Simulation summary

Formula & Space group & Theory & Remark & Result \\
\hline
Ba$_3$LaIr$_2$O$_9$ & P6$_3$/mmc & r2SCAN & - & D$_{calc}$ 7.75 g/cm^3; decomposition energy ΔE$_d$ (compound minus competing phases) -2 meV per atom; atomisation energy per atom 5.63 eV/atom; DOS at the Fermi level 0.31 per eV per atom \\
KInS$_2$ & P6$_3$/mmc & r2SCAN & - & shear modulus 26 GPa; E-modulus 67 GPa \\
In$_2$SnS & I$\bar{4}$2d & HSE06 & - & calculated smallest direct gap 0.29 eV \\
MgAs$_4$ & P4$_1$2$_1$2 & DD-r²SCANH with spin-orbit coupling & - & calculated band gap 1.48 eV \\
BiScO$_4$ & P2/c & mBJ & - & calculated minimum direct gap minus fundamental gap with the modified Becke–Johnson potential 0.03 eV \\
Zn16Hf7MoO32 & C2/m & r²SCANh & the magnetic order is undecided & total magnetic moment per atom 0.04 μB/atom \\
CeNiCuGe2 & P4/nmm & r2SCAN & - & volume per atom 16.9 Å³/atom \\
Ba$_8$Bi$_4$O$_{17}$ & Cm & HSE06 & - & enthalpy of formation -1.98 eV/atom \\